Calculated properties

crystal, space group, theory, result
ScTiN2, P4/mmm, r2SCAN, unsigned quadrupole coupling constant (QCC) of Ti 3.72 MHz; highest nuclear quadrupole resonance frequency of titanium 0.798 MHz
LaInSnBi, "Pmmm, No. 47", r²SCAN+rVV10, unsigned quadrupole coupling constant (QCC) of In 166 MHz; highest nuclear quadrupole resonance frequency of indium 26.1 MHz; EFG V_zz (Sn) 21.9 ×10²¹ V/m²; electric field gradient asymmetry η at the tin nucleus 0.41; EFG V_zz (Bi) 53.8 ×10²¹ V/m²; electric field gradient asymmetry η at the bismuth nucleus 0.21
La6Ge2AsS3, "C2/m, No. 12", r²SCAN+rVV10, unsigned quadrupole coupling constant (QCC) of As 14.0 MHz; highest nuclear quadrupole resonance frequency of arsenic 7.30 MHz
Sr2ZnInN, "P21/m, No. 11", r²SCAN+rVV10, unsigned quadrupole coupling constant (QCC) of In 373 MHz; highest nuclear quadrupole resonance frequency of indium 61.9 MHz; EFG V_zz (N) 2.36 ×10²¹ V/m²; electric field gradient asymmetry η at the nitrogen nucleus 0.46; unsigned quadrupole coupling constant (QCC) of N 1.16 MHz; highest nuclear quadrupole resonance frequency of nitrogen 1.01 MHz
Sc3ZnGa3Ge2, "P-62m, No. 189", r2SCAN, unsigned quadrupole coupling constant (QCC) of Zn 5.62 MHz; highest nuclear quadrupole resonance frequency of zinc 1.69 MHz; EFG V_zz (Ga) -3.00 ×10²¹ V/m²; electric field gradient asymmetry η at the gallium nucleus 0.34; unsigned quadrupole coupling constant (QCC) of Ga 12.4 MHz; highest nuclear quadrupole resonance frequency of gallium 6.32 MHz
BaMgZn2Si2, "P-3m1, No. 164", r2SCAN, unsigned quadrupole coupling constant (QCC) of Mg 0.364 MHz; highest nuclear quadrupole resonance frequency of magnesium 0.109 MHz; EFG V_zz (Zn) 8.73 ×10²¹ V/m²; electric field gradient asymmetry η at the zinc nucleus 0.00; unsigned quadrupole coupling constant (QCC) of Zn 25.7 MHz; highest nuclear quadrupole resonance frequency of zinc 7.72 MHz
CsRb2ZnH5, "I4/mcm, No. 140", r2SCAN, unsigned quadrupole coupling constant (QCC) of Rb 10.4 MHz; highest nuclear quadrupole resonance frequency of rubidium 5.18 MHz; EFG V_zz (Zn) -1.00 ×10²¹ V/m²; electric field gradient asymmetry η at the zinc nucleus 0.00; unsigned quadrupole coupling constant (QCC) of Zn 2.94 MHz; highest nuclear quadrupole resonance frequency of zinc 0.882 MHz
VMo2Ir3, "Pmmm, No. 47", r2SCAN, unsigned quadrupole coupling constant (QCC) of Mo 0.501 MHz; highest nuclear quadrupole resonance frequency of molybdenum 0.138 MHz
RuBi4, P4/nbm, r²SCAN+rVV10, unsigned quadrupole coupling constant (QCC) of Bi 287 MHz; highest nuclear quadrupole resonance frequency of bismuth 46.7 MHz
C15H13Cl2CoN5S, "P-1, No. 2", r²SCAN+rVV10, unsigned quadrupole coupling constant (QCC) of S 37.2 MHz; highest nuclear quadrupole resonance frequency of sulfur 18.8 MHz
Ru2TaSn, I4/mmm, r2SCAN, unsigned quadrupole coupling constant (QCC) of Ta 75.6 MHz; highest nuclear quadrupole resonance frequency of tantalum 16.2 MHz; EFG V_zz (Sn) -0.92 ×10²¹ V/m²; electric field gradient asymmetry η at the tin nucleus 0.00
GaSbCl6, "P21/c, No. 14", r²SCAN+rVV10, unsigned quadrupole coupling constant (QCC) of Sb 418 MHz; highest nuclear quadrupole resonance frequency of antimony 111 MHz
Rb2TcF6, "P-3m1, No. 164", r2SCAN, unsigned quadrupole coupling constant (QCC) of Tc 6.04 MHz; highest nuclear quadrupole resonance frequency of technetium 1.01 MHz; EFG V_zz (F) 10.4 ×10²¹ V/m²; electric field gradient asymmetry η at the fluorine nucleus 0.08
CsCaYI6, P-31c, r²SCAN+rVV10, unsigned quadrupole coupling constant (QCC) of Ca 0.163 MHz; highest nuclear quadrupole resonance frequency of calcium 0.035 MHz; EFG V_zz (Y) -1.13 ×10²¹ V/m²; electric field gradient asymmetry η at the yttrium nucleus 0.00; EFG V_zz (I) 11.7 ×10²¹ V/m²; electric field gradient asymmetry η at the iodine nucleus 0.99
TiNiAu2, Pmmn, r2SCAN, unsigned quadrupole coupling constant (QCC) of Ni 13.5 MHz; highest nuclear quadrupole resonance frequency of nickel 7.03 MHz
SmMoO4Cl, "C2/m, No. 12", r2SCAN, unsigned quadrupole coupling constant (QCC) of Cl 6.88 MHz; highest nuclear quadrupole resonance frequency of chlorine 3.55 MHz
SrCrF4, "I4/mcm, No. 140", r²SCAN+U, unsigned quadrupole coupling constant (QCC) of Cr 3.27 MHz; highest nuclear quadrupole resonance frequency of chromium 1.76 MHz; EFG V_zz (F) 5.14 ×10²¹ V/m²; electric field gradient asymmetry η at the fluorine nucleus 0.37
Ca2NiTe4O10Cl2, "P-1, No. 2", r²SCAN+U, unsigned quadrupole coupling constant (QCC) of Ni 25.8 MHz; highest nuclear quadrupole resonance frequency of nickel 14.0 MHz; EFG V_zz (Cl) 5.31 ×10²¹ V/m²; electric field gradient asymmetry η at the chlorine nucleus 0.53; unsigned quadrupole coupling constant (QCC) of Cl 10.5 MHz; highest nuclear quadrupole resonance frequency of chlorine 5.48 MHz
C18H9BBrF2N3, "P-1, No. 2", r²SCAN+rVV10, unsigned quadrupole coupling constant (QCC) of Br 549 MHz; highest nuclear quadrupole resonance frequency of bromine 275 MHz
MgMn5Ti(PO4)6, "P1, No. 1", r²SCAN+U, unsigned quadrupole coupling constant (QCC) of Ti 10.3 MHz; highest nuclear quadrupole resonance frequency of titanium 2.17 MHz
PtInSb, "P4/nmm, No. 129", r2SCAN, unsigned quadrupole coupling constant (QCC) of Sb 70.5 MHz; highest nuclear quadrupole resonance frequency of antimony 21.1 MHz
RbCuPS4, "I4/mcm, No. 140", r²SCAN+rVV10, unsigned quadrupole coupling constant (QCC) of Cu 12.8 MHz; highest nuclear quadrupole resonance frequency of copper 6.50 MHz; EFG V_zz (P) -0.59 ×10²¹ V/m²; electric field gradient asymmetry η at the phosphorus nucleus 0.00; EFG V_zz (S) 16.6 ×10²¹ V/m²; electric field gradient asymmetry η at the sulfur nucleus 0.59
SrPdAgGa2, "P4/nmm, No. 129", r2SCAN, unsigned quadrupole coupling constant (QCC) of Pd 98.4 MHz; highest nuclear quadrupole resonance frequency of palladium 29.5 MHz; EFG V_zz (Ag) -1.94 ×10²¹ V/m²; electric field gradient asymmetry η at the silver nucleus 0.00
Sc3NiAl3Sn2, "P-62m, No. 189", r2SCAN, unsigned quadrupole coupling constant (QCC) of Ni 0.793 MHz; highest nuclear quadrupole resonance frequency of nickel 0.396 MHz; EFG V_zz (Al) -1.74 ×10²¹ V/m²; electric field gradient asymmetry η at the aluminum nucleus 0.45; unsigned quadrupole coupling constant (QCC) of Al 6.17 MHz; highest nuclear quadrupole resonance frequency of aluminum 1.78 MHz